Simulation summary

| Compound | Space group | Theory | Remark | m_e* [m₀] |
|---|---|---|---|---|
| CsRbK2Cd4As4 | C2/m | hybrid DFT (HSE06) | - | 0.04 |
| Mg4PAsI2 | P2/m | DFT (PBEsol) | doubtful | 0.25 |
| AgInGeO4 | I-4 | DFT (r2SCAN) | - | 0.30 |
| CsSrCO3F | P-6m2 | vdW-DF-cx | - | 0.50 |
| ScSbO4 | P21/c | mTASK | - | 0.53 |
| lutetium orthotantalate (LuTaO4) | C2/m | SOGGA11 | - | 1.04 |
| Al2SSe2 | Imm2 | mBJ | - | 0.42 |
| Rb2MgCdAs2 | P-4m2 | BEEF-vdW | - | 0.08 |
| RbKNaTiOF5 | Imm2 | WC | doubtful | 8.77 |
| Na2LaBiSe2S2 | P2/m | DFT (PBEsol) | doubtful | 0.38 |
| RbIrS2 | R3m | DFT (r2SCAN) | - | 0.44 |
| BaGa2O4 | I41/a | r2SCAN+D3(BJ)-ATM | - | 0.33 |
| ordered Hf0.75Zr0.25O2 | Pm | DFT (PBEsol) | - | 0.89 |
| Y3AlAs4 | R3m | WC | - | 0.15 |
| B4AsP3 | Cm | mBJ | doubtful | 0.33 |
| NaMgVO4 | Cmcm | DFT (PBEsol) | doubtful | 5.32 |
| YSc3Ga2N6 | P2/m | DFT (r2SCAN) | - | 0.26 |
| InGa3P2Sb2 | P-4m2 | DFT (r2SCAN) | - | 0.05 |
| Zr2Ni2AlSb | I-42d | DFT (PBEsol) | doubtful | 0.58 |
| B5P3AsSb | R3m | TASK | - | 0.31 |
| CsNaH2I4 | I422 | DFT (r2SCAN) | - | 0.37 |
| BeZn3STe3 | R3m | DFT (PBEsol) | - | 0.24 |
| yttrium orthoniobate (YNbO4) | Cmmm | DFT (r2SCAN) | - | 0.90 |
| LiZrRhSi | F-43m | DFT (LDA) | - | 0.44 |